Calculated properties

formula; space group; expt.; theory; result
orthorhombic CaGe2Mg; Pnma; -; r2SCAN meta-GGA; "average atomic basin volume of calcium from Bader analysis 15.0 Å3; average atomic basin volume of magnesium from Bader analysis 7.4 Å3; average atomic basin volume of germanium from Bader analysis 33.2 Å3"
BaInF5; Immm; -; r2SCAN meta-GGA; "elastic stiffness constant C11 137 GPa; elastic stiffness constant C12 52.6 GPa; elastic stiffness constant C13 8.1 GPa; elastic stiffness constant C22 77.9 GPa; elastic stiffness constant C23 11.2 GPa; elastic stiffness constant C33 175 GPa"
monoclinic Cu2In2La; C2/m; -; r2SCAN meta-GGA; maximum ρλ over the transport axes 17.9 ×10⁻¹⁶ Ω m²
monoclinic BiIn3S4; Cc; -; r²SCAN+rVV10; "Bi 6s PDOS per atom integrated over occupied states 1.8; centroid of the occupied Bi 6s PDOS (E_VBM = 0) -9.97 eV; Bi 6p PDOS per atom integrated over occupied states 2.8; centroid of the occupied Bi 6p PDOS (E_VBM = 0) -2.26 eV; In 5s PDOS per atom integrated over occupied states 1.1; centroid of the occupied In 5s PDOS (E_VBM = 0) -5.39 eV"
orthorhombic P5Sc4Zr; Immm; -; r2SCAN meta-GGA; "color coordinate L* 70; a* value -2; color parameter b* 0.00; C* value in CIELAB color space 2"
tetragonal CuGaTi2; P4/mmm; -; r2SCAN meta-GGA; "interband contribution to ε_2 at 0.5 eV 59; interband contribution to ε_2 at 0.75 eV 30; interband contribution to ε_2 at 1 eV 25; interband contribution to ε_2 at 1.25 eV 20; interband contribution to ε_2 at 1.5 eV 18; interband contribution to ε_2 at 2 eV 15"
LaY3Mn4Si4; P4mm; -; r2SCAN meta-GGA; "NN Mn–Si separation 2.53 angstrom; NN Y–Si separation 3.01 angstrom; NN La–Si separation 3.07 angstrom"
monoclinic Al2O11Te4; P2_1/c; -; r²SCAN + spin-orbit coupling; "hole-band spin splitting 0.00 meV; valence-band spin-splitting coefficient α 0.00 eV Å; conduction band spin-splitting energy 0.00 meV; spin-splitting strength α in the conduction band 0.00 eV Å"
Li3Ni2Co2O8; P-1; -; r²SCAN+U; average volume per atom 8.8 Å³ per atom
CuZn2(PO4)2; P-1; -; HSE06 hybrid DFT; computed min. direct gap 4.04 eV
tetragonal GeNdRu; P4/nmm; -; r2SCAN meta-GGA; "ω_p 3.16 eV; rms Fermi velocity ⟨v_F²⟩^(1/2) 3.11 ×10⁵ m/s; ρ_0λ product 16.4 ×10⁻¹⁶ Ω m²; smallest intraband plasma frequency 3.06 eV; largest principal value of ω_p 3.35 eV; best-axis ρλ 15.9 ×10⁻¹⁶ Ω m²"
monoclinic Au6ScZr2; C2/m; -; r2SCAN meta-GGA; "real part of the dielectric function at 633 nm 5.9; ε″(633 nm) 21"
LaAlGe2O7; P21/c; -; r²SCAN shifted to the HSE06 gap; "direct absorption onset at α = 1 μm⁻¹ 5.83 eV; computed E_onset − E_g 0.49 eV; direct absorption onset at α = 10 μm⁻¹ 6.63 eV; absorption coefficient at 589 nm from direct transitions 0.00 per μm; theoretical maximum power conversion efficiency of a 0.5 μm thick solar cell from direct absorption 0.0 %"
tetragonal AgGa5S8; P-42m; -; r2SCAN meta-GGA; "Pugh ratio (K/G) 1.92; compressional wave velocity 4.41 km/s; transverse sound velocity 2.44 km/s; average acoustic velocity 2.72 km/s; Debye temperature 290 K; κ_ph,min 0.66 W/(m K)"
triclinic FMnO4S; P-1; -; r²SCAN+U; "Pugh ratio (K/G) 1.74; compressional wave velocity 5.28 km/s; transverse sound velocity 3.02 km/s; average acoustic velocity 3.35 km/s; Debye temperature 433 K; κ_ph,min 1.2 W/(m K)"
α-ClCs; Pm-3m; C11 = 36.4 GPa (cesium chloride), C12 = 8.82 GPa (ClCs type, single crystal, 298 K), C44 = 8.07 GPa (cubic, single crystal, 298 K); r²SCAN+rVV10; "elastic stiffness constant C11 40.5 GPa; elastic stiffness constant C12 11.6 GPa; elastic stiffness constant C44 12.0 GPa"